{"compound": "zircon-type ZrSiO₄", "system": "substitutional nitrogen impurity at the oxygen site", "method": "DD-RSH-CAM", "remark": "this method missed its lab check on levels", "ZPL position for electron capture by a center of charge 0 [eV]": 4.37, "relaxation energy for electron capture in charge state 0 [eV]": 1.33, "mean phonon energy of the q → q − 1 electron-capture transition with q = 0 [meV]": 72, "Huang–Rhys factor S (lower bound, electron capture, q = 0)": 18.5, "classical ΔEb for nonradiative electron capture at charge 0 [eV]": 1.73, "emission peak energy for radiative electron capture in charge state 0 [eV]": 3.03}
{"compound": "Al₃InAs₄", "space_group": "P4̄3m", "system": "substitutional copper impurity at the indium site, an ordered alloy", "method": "DD-RSH-CAM", "remark": "may be too deep; this method missed its lab check on levels", "ZPL position for electron capture by a center of charge -1 [eV]": 0.79, "relaxation energy for electron capture in charge state -1 [eV]": 0.17, "mean phonon energy of the q → q − 1 electron-capture transition with q = -1 [meV]": 31, "Huang–Rhys factor S (lower bound, electron capture, q = -1)": 5.6, "classical ΔEb for nonradiative electron capture at charge -1 [eV]": 0.56, "emission peak energy for radiative electron capture in charge state -1 [eV]": 0.62}